{"formula": "Ti2PtCuIn2", "sg": "P-6m2", "xc": "PBEsol", "volume [Å³ per atom]": 17}
{"formula": "K2CdSnS4", "sg": "I-42m", "case": "at 4.5 GPa", "experimental value": "K2CdSnS4 (monoclinic) at ambient pressure: band gap 2.2 eV", "xc": "PBEsol+D3(BJ)", "calculated band gap [eV]": 2.3}
{"formula": "monoclinic Ba2ReH7", "sg": "Cm", "case": "-0.8% biaxial strain in the (001) plane", "xc": "vdW-DF3-opt2", "volume [Å³ per atom]": 14}
{"formula": "cubic Zr3TaN", "sg": "Pm-3m", "xc": "LDA", "energy of formation [eV per atom]": -0.8}
{"formula": "CaF2-type nickel disilicide", "case": "-0.75% biaxial strain in the (110) plane", "xc": "HSE06", "density of states within about 0.2 eV of the Fermi level [states/eV per atom]": 0.236, "mean Fermi velocity [10⁵ m/s]": 7.486, "energy relative to the unstrained cell [meV/atom]": 0.784, "mean in-plane stress, positive in tension [GPa]": -1.458}
{"formula": "monoclinic ZrNbW2C2", "sg": "Pm", "xc": "HSE06", "remark": "doubtful: it includes the strain energy of another functional's geometry", "energy of formation [eV per atom]": -0.4}
{"formula": "cubic ZrIrCuIn", "sg": "F-43m", "xc": "HSE06", "density of states within about 0.2 eV of the Fermi level [states/eV per atom]": 0.596, "mean Fermi velocity [10⁵ m/s]": 4.461, "shear modulus (Hill average) [GPa]": 47.29, "Young's modulus (Hill average) [GPa]": 129.4, "elastic constant C11 [GPa]": 196.3, "elastic constant C12 [GPa]": 148.5}
{"formula": "monoclinic AgTaNb2W4", "sg": "C2/m", "xc": "rev-vdW-DF2", "remark": "doubtful: it includes the strain energy of another functional's geometry", "energy of formation [eV per atom]": 0.2}
{"formula": "monoclinic SrCa4CdSe6", "sg": "C2/m", "case": "-3.6% biaxial strain in the (010) plane", "xc": "r2SCAN+SOC", "calculated band gap [eV]": 2.3}
{"formula": "monoclinic Cu2B2S3Se", "sg": "C2", "xc": "r2SCAN", "lowest optical phonon at the zone centre (negative if imaginary) [cm⁻¹]": 89.63, "mean electronic relative permittivity": 8.079, "long-wavelength refractive index (mean over directions)": 2.842}
{"formula": "In2AlGaS4", "sg": "C2", "xc": "WC", "remark": "doubtful: it includes the strain energy of another functional's geometry", "energy of formation [eV per atom]": -0.7}
{"formula": "rhombohedral RuCo3", "sg": "R-3m", "xc": "r2SCAN", "lattice constant a [Å]": 2.575, "lattice constant c [Å]": 24.85, "density [g/cm³]": 9.705, "mean distance to the nearest neighbour [Å]": 2.509}